## aluminium nitride, Y–Mg defect pair (YAl–MgAl), charge 0, spin 1/2, about Cs symmetry, nucleus: N with 4 Al at 1.85 to 1.91 Å, 2.8 Å from the atom with the most spin, mean of 2 alike
r2SCAN on HSE06 geometries results
remark: in a test radical the isotropic part was over 25% off the all-electron value
isotropic ¹⁴N hfcc: 2.97 MHz
nitrogen-14 anisotropic hyperfine parameter (A∥ − a)/2: 2.72 MHz

## wurtzite GaN (P63mc), Be on Ga's site next to a vacancy of Ga, charge -2, spin 1, about C1 symmetry, nucleus: N with 1 Be at 1.76 Å and 2 Ga at 1.92 to 1.93 Å, with the most spin
HSE results
isotropic ¹⁴N hfcc: 16.0 MHz
nitrogen-14 anisotropic hyperfine parameter (A∥ − a)/2: 19.6 MHz
¹⁴N nuclear quadrupole coupling constant: 4.44 MHz
η: 0.29
spin density integrated over the atom's Voronoi cell: 0.871 electrons
N_s↑ − N_s↓ in the atom's PAW sphere: 0.022 electrons

## h-boron nitride (P6_3/mmc), vacancy–Be defect pair (VN–BeB), at the measured lattice, charge -1, spin 1/2, about C2v symmetry, nucleus: N with 3 B at 1.46 to 1.52 Å, 1.52 Å from the atom with the most spin, mean of 2 alike
DD-PBE0 on HSE06 geometries results
isotropic ¹⁴N hfcc: -2.59 MHz
nitrogen-14 anisotropic hyperfine parameter (A∥ − a)/2: 0.62 MHz
¹⁴N nuclear quadrupole coupling constant: 1.07 MHz
spin density integrated over the atom's Voronoi cell: 0.010 electrons

## beta-Si3N4 (P63/m), B on Si's site next to Mg on Si's site, charge 0, spin 1/2, about C1 symmetry, nucleus: N with 1 N at 1.44 Å and 3 Si at 1.88 to 2.03 Å, 1.44 Å from the atom with the most spin
HSE results
isotropic ¹⁴N hfcc: -2.76 MHz
nitrogen-14 anisotropic hyperfine parameter (A∥ − a)/2: 3.35 MHz
¹⁴N nuclear quadrupole coupling constant: 3.93 MHz
η: 0.27
spin density integrated over the atom's Voronoi cell: 0.051 electrons
N_s↑ − N_s↓ in the atom's PAW sphere: -0.001 electrons

## A-type lanthanum sesquioxide, Si–N defect pair (SiLa–NO), charge +3, spin 1/2, on the O site with 4 La at a mean 2.39 Å, about C1 symmetry, nucleus: N with 1 O at 1.36 Å, 1 Si at 1.82 Å and 2 La at 2.71 to 3.01 Å, part of the defect and with the most spin
PBEsol on HSE06 geometries results
isotropic ¹⁴N hfcc: 18.1 MHz
nitrogen-14 anisotropic hyperfine parameter (A∥ − a)/2: 29.5 MHz
¹⁴N nuclear quadrupole coupling constant: -4.69 MHz
spin density integrated over the atom's Voronoi cell: 0.581 electrons

## sapphire (aluminum(III) oxide), N–Ga defect pair (NO–GaAl), charge +2, spin 1/2, about C1 symmetry, nucleus: N with 1 O at 1.44 Å and 3 Al at 1.96 to 2.10 Å, part of the defect and with the most spin
r2SCAN on HSE06 geometries results
remark: in a test radical the isotropic part was over 25% off the all-electron value
isotropic ¹⁴N hfcc: 54.6 MHz
nitrogen-14 anisotropic hyperfine parameter (A∥ − a)/2: 39.3 MHz

## anatase TiO2 (I41/amd), F on O's site next to N on O's site, charge +1, spin 1/2, about Cs symmetry, nucleus: N with 3 Ti at 2.00 to 2.05 Å, part of the defect and with the most spin
PBEsol on HSE06 geometries results
remark: this charge is never the stable one
isotropic ¹⁴N hfcc: 14.5 MHz
nitrogen-14 anisotropic hyperfine parameter (A∥ − a)/2: 31.8 MHz
¹⁴N nuclear quadrupole coupling constant: 5.38 MHz
spin density integrated over the atom's Voronoi cell: 0.745 electrons